r2SCAN gives hexagonal Pd2La2SiAs in P-6m2, no. 187 an E_form of -1.19 eV/atom.
r2SCAN+D3(BJ)-ATM predicts that a neutral cadmium-site vacancy (site 4 of 4) in trigonal ordered Cd0.5Zn0.5S0.125Se0.875 in P3m1, no. 156 (48-atom simulation cell) (remark: doubtful) has a M_tot per cell of 0.190 μ_B and a maximum spin magnetic moment on a single atom of 0.041 μ_B.
r2SCAN predicts that Cu2HgSnTe4 in I-42m has a length of lattice vector a of 6.263 angstrom and a length of lattice vector c of 12.35 angstrom. In experiments on it, a = 6.162 Å (tetragonal).
r2SCAN predicts that monoclinic Ni3ZrGe2Si2 in Pm, no. 6 has a length of lattice vector a of 5.058 angstrom, a lattice constant b of 3.780 angstrom and a length of lattice vector c of 6.122 angstrom.
LDA gives the (110) surface plane of orthorhombic AgCa2N in Cmcm, no. 63 (thickness t = 10.4 Å) (remark: doubtful: it includes the strain energy of another functional's geometry) a surface energy σ of 1.10 J/m2.
LDA predicts that the (100) surface plane of tetragonal VYGe in P4/nmm, no. 129 (thickness t = 5.8 Å) has a magnetic moment per atom of 0.00 μB/atom.
HSE06 predicts that the (110) surface of FeCoNi3 in I4mm (3.5 Å film) (remark: doubtful: the cells may be in different spin or electronic states, so their differences needn't come from the stated change) has a work function φ of 4.35 eV.
PBEsol gives nickel-site zinc in D011 Al3Ni (1/8 substitution) a ΔE_sub of 2.06 eV.
MACE-MPA-0 (machine-learned potential) predicts that trigonal Rb5KAsBi in P3m1, no. 156 has an E_form of -0.29 eV/atom.
r2SCAN-L gives Rh9BiP5 in P2 (far pair) (remark: doubtful: it includes the strain energy of another functional's geometry) a pair interaction energy (negative = attractive) of 0.182 eV.
r2SCAN predicts that a neutral copper-site vacancy (10-fold site) in triclinic Al8Cu3Co3 in P-1, no. 2 (28-atom supercell, referenced to the pure elements) has an energy of formation of 1.14 eV.
v2-sregTM predicts that the (100) surface plane of orthorhombic CoTiGeSi in Pmn2_1, no. 31 (thickness t = 7.6 Å) has a work function φ of 4.56 eV.
PBEsol predicts that hexagonal AuMg3 in P6_3cm, no. 185 has an E_form of -0.42 eV/atom.
PET-OMAD-S (machine-learned potential) predicts that tetragonal Al4Mo2Sc in I4/mmm, no. 139 has a mean atomic volume of 16.3 Å^3/atom.
PBEsol predicts that a neutral H interstitial in GdCu2O4 in I41/a (28-atom cell, from the pure elements) has an energy of formation of -0.04 eV.
HSE06 predicts that the (001) surface plane of orthorhombic ZnHf2C in Cmcm, no. 63 (thickness t = 4.5 Å) has a work function φ of 3.38 eV.
rVV10 gives an isolated sheet of monoclinic ordered SnS1.6Se0.4 in C2/m, no. 12 (N = 2 layers) an EA of 5.54 eV.
HSE06 gives the (010) surface plane of orthorhombic AlInBP3 in Imm2, no. 44 (thickness t = 3.7 Å) a calculated direct band gap of 1.716 eV.
HSE06 gives the (010) surface of AlNbO4 in C2/c (10.1 Å film) a calculated bandgap of 4.48 eV.
PBEsol predicts that titanium-site chromium in rock salt TiC in Fm-3m, no. 225 (12.5% Cr-doped) has a length of lattice vector a of 4.258 angstrom, a mean dopant–neighbour distance over the 6 closest atoms of 2.091 angstrom and a volume change per atom of -2.452 %.
MACE-MPA-0 (machine-learned potential) predicts that cubic PtGe2 in Fm-3m, no. 225 has a longitudinal sound velocity v_l (polycrystalline) of 3.957 km/s, a S-wave velocity of the polycrystalline material of 1.701 km/s and a Debye temperature (elastic) of 215.8 K.
BLYP predicts that the (010) surface of Sc2IrCoGa4 in Amm2 (8.1 Å film) (remark: doubtful: it includes the strain energy of another functional's geometry) has a surface energy σ of 1.15 J/m2.
PBEsol predicts that orthorhombic Fe2KSe3 in Cmcm, no. 63 has an E_form of -0.52 eV/atom.
r2SCAN gives rhombohedral Pd2PtGe4 in R-3m, no. 166 an E_form of -0.29 eV/atom.
rMS-RPBEl gives orthorhombic ordered Sc2Te0.5Se0.5 in Cmcm, no. 63 (remark: doubtful: it includes the strain energy of another functional's geometry) an E_form of -0.82 eV/atom.
PBEsol+DMFT gives magnesium-site palladium in antifluorite Mg2C (3.85% Pd-doped) a max. long-lived d moment (PM state) of 0.038 μ_B and a max. instantaneous d moment of 0.490 μ_B.
r2SCAN+rVV10 gives hexagonal BiSF in P6_3mc, no. 186 a calculated direct band gap of 2.197 eV.
HSE06 predicts that the (001) surface plane of orthorhombic GaCeO3 in Pnma, no. 62 (thickness t = 5.4 Å) has a maximum spin magnetic moment on a single atom of 0.980 μ_B.
HISS gives neutral antisite sulfur on the lead sublattice (site 2 of 2) in triclinic Sn3Pb3S4Se2 in P-1, no. 2 (36-atom simulation cell) a calculated largest E_g near the Fermi energy of 0.773 eV and a calculated ε(lowest unoccupied) − ε(highest occupied) of 0.773 eV.
PET-OMAD-S+D3(BJ) (machine-learned potential) predicts that rhombohedral ZnLi4N2 in R-3m, no. 166 has a mean atomic volume of 9.6 Å^3/atom.
SCAN+rVV10 predicts that the (11-20) surface plane of trigonal Sn2CuNi in P-3m1, no. 164 (thickness t = 8.0 Å) (remark: doubtful: it includes the strain energy of another functional's geometry) has a surface energy σ of 1.38 J/m2.
r2SCAN+SOC gives hexagonal In3RuY2 in P6_3/mmc, no. 194 a DOS near E_F (about ±0.4 eV) of 0.524 states/eV per atom.